Simulation summary

With DFT (r2SCAN), we obtain for InBa (P-1) a volume of 38.5 Å³ per atom.

With rev-vdW-DF2, we obtain for V2TaS3Se3 (Cm) (using the TaMo2S3Se3 cell parameters) a density of states within about 0.2 eV of the Fermi level of 0.553 states/eV per atom, a spin polarisation near the Fermi level of -21.66 % and a largest spin moment on one atom of 0.927 μB.

Calculations on Li8AuCu (I41/a) (+0.5% (001) biaxial strain) with optPBE-vdW yield a density of states within about 0.4 eV of the Fermi level of 0.374 states/eV per atom.

Calculations on InB4N5 (I-4) with DFT (PBEsol) yield a density of 5.189 g/cm³, a mean distance to the nearest neighbour of 1.624 Å, a lattice constant a of 6.084 Å, a lattice constant c of 3.944 Å and a mean distance from the In site to its 4 nearest neighbours of 2.026 Å.

With DFT (PBEsol), we obtain for ZnS (P63mc) (under uniaxial strain of +0.75% in the [1-100] direction) a mean electron mass of 0.17 electron masses. Experimentally, unstrained ZnS (phase not stated) has an electron mass of 0.28 m_e (at Γ).

With CHGNet 0.3.0 (machine-learned potential), we obtain for wurtzite ZnTe (-1.6% (10-10) biaxial strain) an energy relative to the unstrained cell of 1.949 meV/atom and a mean in-plane stress, positive in tension of -0.642 GPa.

Calculations on ordered ReCoPdGa0.5Al0.5 (P-4m2) with hybrid DFT (HSE06) yield a net moment of 0.76 μB per atom.

Calculations on Co4TaSc3 (P4/mmm) (-2% (001) biaxial strain) with OFR2 yield a calculated band gap of 0.00 eV.

With hybrid DFT (HSE06), we obtain for InSO3H (P-1) a calculated smallest direct gap of 3.236 eV and a median energy of the optical transitions of 9.552 eV.

Calculations on ordered Ge0.875Si0.125 (P-4m2) (under uniaxial strain of +2% in the [100] direction) with PET-OMAD-S (machine-learned potential) yield an energy relative to the unstrained cell of 2.892 meV/atom and a uniaxial stress, positive in tension of 2.018 GPa.

Calculations on PdNiPt10 (P2/m) with hybrid DFT (HSE06) (remark: doubtful) yield a volume of 15.1 Å³ per atom.

With MACE-MPA-0 (machine-learned potential), we obtain for Ir3NiMn4 (I4/mmm) a volume of 13.7 Å³ per atom.

With hybrid DFT (HSE06), we obtain for NiPdFe (I4mm) a calculated band gap of 0.00 eV.

Calculations on BiInCu3Ni (P3m1) with PET-OMat-S (machine-learned potential) (remark: doubtful: it relaxed to a cell whose proportions differ from the given one's by over 8%) yield an elastic constant C44 of 11.48 GPa, a Poisson's ratio (Hill average) of 0.406, a longitudinal speed of sound in a polycrystal of 3.156 km/s, a transverse speed of sound in a polycrystal of 1.257 km/s and an elastic Debye temperature of 165.7 K.

With PET-OMat-S (machine-learned potential), we obtain for Ge2Sn7C (Imm2) a volume of 29.4 Å³ per atom.

With PET-OMat-S (machine-learned potential), we obtain for BaMg2AsBi (P3m1) (Cm order with 50% unlike pairs) a volume of 31.3 Å³ per atom.

Calculations on Pb6Ba (Cmcm) with DFT (LDA) yield a density of states within about 0.4 eV of the Fermi level of 0.472 states/eV per atom.

Calculations on Al3PtNi2 (Cmmm) with DFT (r2SCAN) yield a calculated band gap of 0.00 eV.

With DFT (LDA), we obtain for In2Cu2BiSb (P-4m2) a shear modulus (Hill average) of 9.56 GPa, a Young's modulus (Hill average) of 27.58 GPa, an elastic constant C11 of 91.30 GPa, an elastic constant C12 of 84.56 GPa, an elastic constant C13 of 61.69 GPa and an elastic constant C33 of 116.4 GPa.

With hybrid DFT (HSE06), we obtain for PdRhAs (P4/nmm) (under uniaxial strain of +0.8% in the [100] direction) a volume of 15.4 Å³ per atom.

Calculations on Zn2Sn2PbTe5 (I4mm) with DFT (r2SCAN) yield a density of states within about 0.2 eV of the Fermi level of 0.142 states/eV per atom.

With RS-DDH, we obtain for SnLa2SrO6 (R-3) a calculated smallest direct gap of 6.445 eV.

With DFT (r2SCAN), we obtain for CsSbTe2 (R3m) (+2.4% shear strain between [0001] and [11-20]) an energy relative to the unstrained cell of 1.198 meV/atom and a shear stress of 0.398 GPa.

With DFT (PBEsol), we obtain for Mo5Ta3 (Imm2) (+2% (100) biaxial strain) a density of states within about 0.2 eV of the Fermi level of 0.519 states/eV per atom, an energy relative to the unstrained cell of 18.98 meV/atom and a mean in-plane stress, positive in tension of 9.362 GPa.